Calculated properties

Crystal  Space group  System  Theory  Remark  Result
CdZn6Te7  R3m  Cl_{Te} (site 6 of 7), with 14.3% chlorine  r2SCAN  -  unit-cell parameter a 4.383 Å; unit-cell parameter c 73.67 Å; average distance from the impurity site to the 4 nearest atoms 2.605 Å; lattice volume change on a per-atom basis -0.984 %
NbPtS4  P-3m1  -  r2SCAN+D3(BJ)  -  unit-cell parameter a 3.461 Å; unit-cell parameter c 11.16 Å
Cd2SnBr6  C2/m  Al_{Cd}, substituted fraction x = 1/8  r2SCAN+D3(BJ)  -  unit-cell parameter a 17.28 Å; cell length b 4.087 Å; unit-cell parameter c 8.057 Å; average distance from the impurity site to the 6 nearest atoms 2.527 Å; lattice volume change on a per-atom basis 0.401 %
NiBi2O6  P4_2/mnm  S_{O} (next to 1 Ni), substituted fraction x = 1/24  r2SCAN  -  unit-cell parameter a 4.871 Å; unit-cell parameter c 9.798 Å; mean distance between the dopant and the closest atom 2.141 Å; lattice volume change on a per-atom basis 2.949 %
Y3PtPd2In3  P-62m  -  r2SCAN  -  unit-cell parameter a 7.653 Å; unit-cell parameter c 3.868 Å; D_calc 8.625 g/cm^3; avg. NN distance r_NN 2.882 Å; minimum interatomic distance 2.779 Å
ScIn2Ga3N6  Cm  -  r2SCAN  -  unit-cell parameter a 12.30 Å; cell length b 3.352 Å; unit-cell parameter c 7.993 Å
Y4ZnAl3  P4/mmm  Hf_{Y} (next to 4 Al and 4 Zn), with 12.5% hafnium  r2SCAN  -  unit-cell parameter a 3.518 Å; unit-cell parameter c 14.54 Å; average distance from the impurity site to the 8 nearest atoms 2.971 Å; lattice volume change on a per-atom basis -3.112 %
γ-gallium selenide  R3m  Mo_{Se} (site 2 of 2), substituted fraction x = 1/14  r2SCAN+rVV10  -  unit-cell parameter a 3.778 Å; unit-cell parameter c 22.73 Å; average distance from the impurity site to the 3 nearest atoms 2.602 Å; lattice volume change on a per-atom basis -4.562 %
CoMoP2  P6_3/mmc  -  r2SCAN  -  unit-cell parameter a 3.294 Å; unit-cell parameter c 11.11 Å; D_calc 6.897 g/cm^3; avg. NN distance r_NN 2.305 Å; minimum interatomic distance 2.251 Å
Rb2CrH5  P4/mmm  -  HSE06  not the ground state  unit-cell parameter a 6.293 Å; unit-cell parameter c 3.675 Å
chalcopyrite silver indium sulfide  I-42d  Se_{Ag}, substituted fraction x = 1/8  r2SCAN  -  unit-cell parameter a 5.948 Å; unit-cell parameter c 11.23 Å; lattice volume change on a per-atom basis 0.829 %
Ruddlesden-Popper Ba2ZrO4  I4/mmm  Rb substituting for Ba, 1 in 10  r2SCAN  -  unit-cell parameter a 4.201 Å; unit-cell parameter c 13.49 Å; average distance from the impurity site to the 9 nearest atoms 3.012 Å; lattice volume change on a per-atom basis 0.319 %